An O atom (bonded to 4 In; 2.83 Å from the defect) at interstitial H (charge -1; as H on metal; nearest metals In at 1.9 Å, In at 2.0 Å, In at 2.9 Å, In at 3.1 Å and In at 3.3 Å) in amorphous In-Zn mixed oxide with a molar In-to-Zn ratio of 5:1 was studied in LAK on r2SCAN geometries (remark: such values missed their lab check; a learned potential made the glass; usually not the lowest form at this charge; includes a lasting rearrangement of the glass), where its electric quadrupole coupling constant C_Q of the O-17 nucleus equals -1.92 MHz.
An O atom (neighbours Ga at 1.85 Å (which has 4 O), Zn at 1.96 Å (4 O), In at 2.17 Å (6 O), In at 2.43 Å (4 O); 3.01 Å from the defect) at an O vacancy with one H 2.5 Å away (charge -1; as H on metal; the missing O was bonded to 3 In and 1 Ga; the metals nearest to the vacant site are Ga at 1.6 Å, In at 2.1 Å, In at 2.2 Å, In at 2.4 Å and In at 3.6 Å) in amorphous oxide with a metal composition of In:Ga:Zn = 10:1:1 was studied in r²SCAN (remark: such values missed their lab check; a learned potential made the glass; the structure isn't a minimum in HSE06; metals trap two of the electrons, and in HSE06 such forms are almost never as stable as charge +1), where its electric quadrupole coupling constant C_Q of the O-17 nucleus equals 2.13 MHz and its EFG asymmetry parameter η equals 0.34.
Within r2SCAN with semicore states, an O atom (bonded to 3 Ga at 1.80 to 2.08 Å) in amorphous oxide with a metal composition of In:Ga:Zn = 1:4:1 (melt-quench model no. 7, without defects) (remark: such values missed their lab check; a learned potential made the glass) is found to have an electric quadrupole coupling constant C_Q of the O-17 nucleus of 4.50 MHz.
Within LAK on r2SCAN geometries, an O atom (bonded to 2 Ga and 1 Zn; 2.80 Å from the defect) at an O vacancy (charge +2; the missing O was bonded to 3 Ga; nearest metals Ga at 1.8 Å, Ga at 2.2 Å, Ga at 2.5 Å, Zn at 2.9 Å and Zn at 3.8 Å) in amorphous Ga-Zn mixed oxide with a molar Ga-to-Zn ratio of 1:1 (remark: such values missed their lab check; a learned potential made the glass; includes a lasting rearrangement of the glass) is found to have an electric quadrupole coupling constant C_Q of the O-17 nucleus of 3.99 MHz.
An O atom (bonded to 3 In and 1 Ga; 3.25 Å from the defect) at interstitial H (charge -1; as a hydroxyl; nearest metals In at 2.6 Å, In at 2.8 Å, In at 2.8 Å, In at 2.8 Å and Ga at 2.8 Å) in amorphous In-Ga mixed oxide with a molar In-to-Ga ratio of 2:1 was studied in LAK on r2SCAN geometries (remark: such values missed their lab check; a learned potential made the glass; metals trap two of the electrons, and in HSE06 such forms are almost never as stable as charge +1; includes a lasting rearrangement of the glass), where its electric quadrupole coupling constant C_Q of the O-17 nucleus equals -1.88 MHz.
Within r²SCAN, an O atom (bonded to 3 In; 3.89 Å from the defect) at interstitial H (charge +1; as a hydroxyl; nearest metals Zn at 2.3 Å, Zn at 2.4 Å, Ga at 2.8 Å, Zn at 3.1 Å and Ga at 3.2 Å) in amorphous In-Ga-Zn oxide (In:Ga:Zn = 1:1:2) (remark: such values missed their lab check; a learned potential made the glass) is found to have an electric quadrupole coupling constant C_Q of the O-17 nucleus of 4.48 MHz and an EFG asymmetry parameter η of 0.40.
An O atom (bonded to 4 In at 2.11 to 2.40 Å) in amorphous In-Ga-Zn oxide (In:Ga:Zn = 3:2:1) (defect-free, quenched sample 7) was studied in LAK on r2SCAN geometries (remark: such values missed their lab check; a learned potential made the glass), where its electric quadrupole coupling constant C_Q of the O-17 nucleus equals -2.60 MHz.
An O atom (bonded to 3 Ga; 3.29 Å from the defect) at an O vacancy holding two H (charge +2; as one H on metal and a hydroxyl; the missing O was bonded to 2 Ga and 2 Zn; nearest metals Ga at 1.9 Å, Zn at 1.9 Å, Ga at 2.4 Å, Zn at 2.5 Å and Zn at 3.3 Å) in amorphous Ga-Zn mixed oxide with a molar Ga-to-Zn ratio of 2:1 was studied in HSE06 on r2SCAN geometries (remark: such values missed their lab check; a learned potential made the glass), where its electric quadrupole coupling constant C_Q of the O-17 nucleus equals 7.50 MHz.
Within LAK on r2SCAN geometries, an O atom (bonded to 3 In at 2.11 Å) in amorphous oxide with a metal composition of In:Ga:Zn = 4:1:1 (melt-quench model no. 5, without defects) (remark: such values missed their lab check; a learned potential made the glass) is found to have an electric quadrupole coupling constant C_Q of the O-17 nucleus of 3.20 MHz.
Within LAK on r2SCAN geometries, an O atom (bonded to 2 In and 2 Zn; 3.11 Å from the defect) at an O vacancy holding two H (charge +2; as one H on metal and a hydroxyl; the missing O was bonded to 1 In and 2 Zn; nearest metals Zn at 1.7 Å, In at 2.1 Å, Zn at 2.5 Å, In at 3.4 Å and In at 3.5 Å) in amorphous In-Zn mixed oxide with a molar In-to-Zn ratio of 2:1 (remark: such values missed their lab check; a learned potential made the glass; the sign means little, as η is near 1) is found to have an electric quadrupole coupling constant C_Q of the O-17 nucleus of -1.93 MHz.
An O atom (bonded to 3 In and 1 Zn; 3.40 Å from the defect) at interstitial H (charge +1; as a hydroxyl; nearest metals Ga at 2.4 Å, Ga at 2.5 Å, Ga at 2.6 Å, In at 2.8 Å and Zn at 2.8 Å) in amorphous oxide with a metal composition of In:Ga:Zn = 2:3:1 was studied in LAK on r2SCAN geometries (remark: such values missed their lab check; a learned potential made the glass; the sign means little, as η is near 1), where its electric quadrupole coupling constant C_Q of the O-17 nucleus equals -1.77 MHz.
An O atom (bonded to 1 In and 3 Zn; 2.65 Å from the defect) at an O vacancy (charge +2; the missing O was bonded to 1 In and 3 Zn; nearest metals Zn at 2.0 Å, Zn at 2.1 Å, Zn at 2.5 Å, In at 2.8 Å and In at 2.9 Å) in amorphous In-Zn oxide (In:Zn = 1:2) was studied in r²SCAN (remark: such values missed their lab check; a learned potential made the glass; includes a lasting rearrangement of the glass), where its electric quadrupole coupling constant C_Q of the O-17 nucleus equals 4.02 MHz and its EFG asymmetry parameter η equals 0.44.